Calculated properties

Q: What does RPBE//rev-vdW-DF2 give for the reaction cyclo[C(CH(CH3)2)CHCHC(CH3)(O)CHCH]* → cyclo[C(CH(CH3)2)CHCC(CH3)(O)CHCH]* + H* on Ru(10-15)?
A: The activation barrier from the adsorbed reactant is 1.05 eV.